Simulation summary

cubic O₃Y₂ in Ia3̄, Si_Y–V_Y pair, charge -1, spin 1/2, on the Y site with 6 O at a mean 2.28 Å and the Y site with 6 O at a mean 2.28 Å, about C1 symmetry, nucleus: Y with 6 O at 2.19 to 2.53 Å, 2.19 Å from the atom with the most spin | r²SCAN on HSE06 geometries (remark: this charge is never the stable one; the isotropic part lacks core polarization) | isotropic HFCC of ⁸⁹Y 9.25 MHz | Y-89 axial HFCC b (A∥ = a_iso + 2b) 0.06 MHz